At the HSE06 level, NaPu2Cl6 (P42/mnm) shows a computed lowest direct bandgap of 0.38 eV.